DFT results

## N in place of Ge or Si at the interface of Si0.5Ge0.5 on Si(001), 1.69×10¹⁴ per cm²
HSE06 results
remark: another sort of site lies lower; the alloy is an ordered stand-in
relative energy when substituting for Si in the bulk-like region of Si (main interface site = 0): 0.15 eV
energy on the substitutional site in the first atomic layer of Si relative to the main interface site: 0.04 eV
site energy w.r.t. the main interface site (substituting for Si, 1st Si0.5Ge0.5 atomic layer): 0.00 eV
interfacial interstitial energy relative to the main interface site: -0.07 eV
site energy when replacing germanium in the interior of Si0.5Ge0.5, with the main interface site taken as zero: 0.32 eV

## hexagonal C (0001)/cubic RbF (100) stack
r2SCAN+rVV10 results
shortest interatomic distance across the interface: 3.35 Å
interface dipole potential: 0.14 eV